First-principles data

Task: estimate the HSE06 hybrid DFT result for HfZrCuIn (I4/mmm) (at 15 GPa).
Answer: lowest q = 0 optical phonon frequency ν_opt (minus sign if imaginary) 92.63 cm⁻¹

Task: estimate the DFT (PBEsol) result for Mg2Cd3S5 (R3m) (under an applied pressure of 2 GPa).
Answer: total (electronic + ionic) dielectric constant 8.0

Q: What does optB88-vdW give for ScCoPdIn (F-43m)?
A: The magnetic moment per atom is 0.23 μ_B/atom.

Task: estimate the DFT (PBEsol) result for Zr2PdAl3 (R-3m) (remark: without LO-TO splitting).
Answer: highest-frequency Γ mode without LO–TO splitting 454 cm⁻¹

Q: What does DFT (PBEsol) give for AlB4P4Sb (I-4)?
A: The isotropic aggregate VS is 5.290 km/s and the Debye temperature ΘD from the average sound velocity is 717.2 K.

Task: estimate the DFT (PBEsol) result for Hf2PdN (R-3m).
Answer: C13 123.8 GPa, C33 362.7 GPa, C44 62.90 GPa, free-carrier plasma energy averaged over all directions 4.340 eV, in-plane Drude plasma frequency 4.896 eV and c-axis Drude plasma frequency 2.929 eV

Q: What does r2SCAN meta-GGA give for A15 Nb3Te?
A: The compression modulus is 179 GPa.

Q: What does r2SCAN meta-GGA give for Li3AuSe2 (R-3c)?
A: The electron band mass is 0.31 m0.

Q: What does PBEsol+D3(BJ) give for BeCd2Te3 (P3m1) (-1.2% biaxial strain in the (0001) plane)?
A: The theoretical direct band gap is 1.079 eV.

Task: estimate the r2SCAN meta-GGA result for TaNb4Mo (Cmmm) (+2% uniaxial strain along [100]).
Answer: maximum distance from Nb to its first-shell neighbors 3.330 Å and mean transverse normal strain -0.648 %

Task: estimate the r2SCAN meta-GGA result for MnFe3 (Pm-3m).
Answer: density ρ 7.217 g/cc, mean nearest-neighbor separation 2.625 Å, a-axis length 3.713 Å and mean distance d_avg of the 12 nearest atoms from the Fe site 2.625 Å

Q: What does DFT-LDA give for GeAsSe (Pnna)?
A: The theoretical E_gap is 1.16 eV.

Q: What does r2SCAN+SOC give for BaCuAlSi2 (I-4m2) (uniaxial [001] strain of +1.6%)?
A: The volume is 20.0 A^3/atom.

Q: What does PET-MAD-S 1.6 (machine-learned potential) give for MgTiRuIr (F-43m)?
A: The aggregate compressional wave velocity VP is 5.286 km/s, the isotropic aggregate VS is 2.932 km/s and the Debye temperature ΘD from the average sound velocity is 398.9 K.

Q: What does HSE06 hybrid DFT give for SrNiO3 (P6_3mc)?
A: The theoretical direct band gap is 3.377 eV.

Task: estimate the PBEsol+D3(BJ) result for ZnCdSn3O8 (Cm) (+1.5% strain along the [010] axis, no transverse cell relaxation).
Answer: theoretical direct band gap 1.095 eV

Q: What does DFT (PBEsol) give for Fe2AlSi (P4/mmm)?
A: The electronic density of states near the Fermi level (within about 0.4 eV) is 0.835 states/eV per atom.

Task: estimate the rMS-RPBEl result for NbPd6Sn (P4/mmm).
Answer: electronic density of states near the Fermi level (within about 0.2 eV) 0.531 states/eV per atom

Task: estimate the DFT (PBEsol) result for antifluorite Mg2Si (remark: doubtful: the gap is so narrow that the bands may be crossed or inverted).
Answer: theoretical direct band gap 1.875 eV
Measurements on Mg2Si (Fm-3m) find a smallest direct gap of 2.27 eV (antifluorite, E0 transition at k = 0, tentative assignment, electroreflectance).

Task: estimate the PET-OMAD-S+D3(BJ) (machine-learned potential) result for tetragonal LaVO4 (+3% strain along the [001] axis, no transverse cell relaxation).
Answer: strain energy 9.420 meV/atom and uniaxial stress (+ tensile, − compressive) 6.215 GPa

Q: What does DFT (PBEsol) give for Ba3Au2Cu2As4 (P-3m1) (remark: without LO-TO splitting)?
A: The highest-frequency Γ mode without LO–TO splitting is 214 cm⁻¹.

Task: estimate the DFT (PBEsol) result for CaZnGe (P6_3mc) (under an applied pressure of 0.5 GPa).
Answer: electronic density of states near the Fermi level (within about 0.2 eV) 0.096 states/eV per atom

Q: What does r2SCAN+D4 give for AlAu2Cu9 (P-3m1)?
A: The volume is 12.6 A^3/atom.

Task: estimate the r2SCAN meta-GGA result for inverse perovskite Sc3InN (uniaxial [111] strain of -1%).
Answer: lowest q = 0 optical phonon frequency ν_opt (minus sign if imaginary) 153.4 cm⁻¹